When Fe2GaAsO6 (R3) is calculated with r²SCAN, the largest single-site spin moment (m_max) is 4.040 μ_B.

When CoCu3 (Pm-3m) (↑↑ spin arrangement) is calculated with DFT-LDA, the largest single-site spin moment (m_max) is 1.110 μ_B.

We ran r²SCAN on LiLu2FeO6 (R-3) (spins parallel) and found that its largest single-site spin moment (m_max) is 2.379 μ_B.

We ran r²SCAN on Sr2RuFeO6 (C2/m) and found that its largest single-site spin moment (m_max) is 3.992 μ_B.

When Na2NiSnO4 (P2/m) (spins up-up-down) is calculated with PBEsol+U, the largest single-site spin moment (m_max) is 1.678 μ_B and the energy relative to the FM-initialized state is -3.029 meV per Ni atom.

When CaFeF5 (Immm) is calculated with HSE, the largest single-site spin moment (m_max) is 4.345 μ_B.

We ran HSE on CdCoAl4O8 (F-43m) and found that its largest single-site spin moment (m_max) is 2.627 μ_B.

We ran HISS on OsS2Br12 (C2/m) (1.5 GPa) and found that its largest single-site spin moment (m_max) is 1.474 μ_B.